Simulation summary

1. Nb monomer on W(211): RPBE (remark: the same calculation in r2SCAN+rVV10 missed its lab check on barriers) E_d (hopping, easiest direction) 0.637 eV, E_d (hopping, second easiest direction) 2.787 eV, E_exch, barrier for swapping with a top-layer atom 1.926 eV
2. monoclinic ZrO2 (P21/c), N on O's site, on the O site with 3 Zr neighbours at a mean 2.09 Å, net spin 0 μB at charge +3 and 1 μB at charge +2, in a metastable form at charge +2: HSE06 + one-dimensional multiphonon theory (remark: one charge is never the lowest (negative U); the spin is unsure; a lower electronic state was found; the carrier changes its orbital on the way; one vibration describes it poorly; the host also self-traps holes; the repulsion is overstated; such values missed their lab check badly, and real capture can be far faster) hole capture cross-section σ_p at 300 K via direct multiphonon emission, defect charge q = +2 before capture 5.1e-20 cm², hole capture cross-section σ_p at 150 K via direct multiphonon emission, defect charge q = +2 before capture 1.4e-21 cm², hole capture cross-section σ_p at 450 K via direct multiphonon emission, defect charge q = +2 before capture 3e-19 cm², hole trapping coefficient at 300 K via direct multiphonon emission, trap charge state +2 prior to capture 3.3e-13 cm³/s, local Arrhenius activation energy of the cross-section for capturing a hole at charge +2, near 300 K 0.12 eV
3. amorphous InGaZnO_x (In/Ga/Zn molar ratio 3/1/1), Zn atom (neighbours O at 1.96, 1.99, 2.04 and 2.43 Å; H at 1.60 Å; nearest metal Ga at 2.91 Å; 1.6 Å from the defect) at an O vacancy holding one H (charge -1; as H on metal; the missing O was bonded to 2 In and 2 Zn; nearest metals Zn at 1.7 Å, Zn at 1.9 Å, In at 2.4 Å, Zn at 2.5 Å and Ga at 3.2 Å): DFT (r2SCAN) (remark: such values missed their lab check; a learned potential made the glass; it may ionize in a larger cell; metals trap two of the electrons, and in HSE06 such forms are almost never as stable as charge +1; includes a lasting rearrangement of the glass) nuclear quadrupole coupling constant C_Q of ⁶⁷Zn 18.3 MHz, quadrupole asymmetry parameter η 0.35
4. amorphous InGaZnO_x (In/Ga/Zn molar ratio 2/1/2), Ga atom (bonded to 5 O; 3.75 Å from the defect) at an O vacancy (charge 0; the missing O was bonded to 2 In and 1 Zn; nearest metals In at 1.9 Å, Zn at 2.3 Å, Zn at 2.6 Å, In at 2.7 Å and Zn at 3.2 Å): DFT (r2SCAN) (remark: such values missed their lab check; a learned potential made the glass; it may ionize in a larger cell) C_Q(⁷¹Ga) 21.4 MHz, quadrupole asymmetry parameter η 0.66
5. GaF3(01-12) with an extra GaF3 formula unit, reaction Ga* + 3 F* + 2 NH3(g) → GaF3(NH3)2(g) at the added Ga atom (originally bonded to 6 F), 2.01 nm² slab cell: HSE06-D3(BJ)//r2SCAN+rVV10 (remark: not checked against measurements) overall reaction energy per atom removed -0.09 eV
6. HfZrO4 (Pc), interstitial H next to interstitial H, polar orthorhombic phase, Hf and Zr in alternate (001) planes, charge -2, C1 symmetry, local vibrational mode: the 4th highest of 6: DFT (r2SCAN) isotope shift of the harmonic frequency on replacing both H atoms of the defect with D -349.5 cm^-1, harmonic frequency ratio r = ω(H,H)/ω(D,D) for the doubly deuterated defect 1.379
7. diffusion of the O self-interstitial in bulk corundum Al2O3, charge state of the defect: 0: DD-PBE0 (remark: the same calculation in r2SCAN missed its lab check) diffusion barrier 1.66 eV
8. decomposition of surface-bound RuCl4 to surface-bound RuCl3 and Cl on Ru(0001) with 4.9 coadsorbed C2H5 per nm², slab cell with a surface area of 1.02 nm²: rev-vdW-DF2 (remark: this method missed its lab check on clean surfaces' barriers; the layer has a lower arrangement that the search missed; the barrier may be too high, as the path starts above the reactants' lowest state; the layer rearranges into a higher form than its reference, and a lower one may exist; the search may have missed a lower arrangement of the layer) transition-state energy relative to that on the clean surface, both referenced to the gas phase 2.55 eV